Computed values

When YEu2LiS4 (Pnma) is calculated with r²SCAN (remark: the magnetic order is undecided), the magnetization M is 1.75 μ_B/atom. When Rb2Sr2GeNb2O10 (P4/mmm) is calculated with r²SCAN, the bulk elastic modulus is 103 GPa.